Simulation summary

BaCa3Cu (Cmcm); DFT-r2SCAN; volume 39.7 Å^3/atom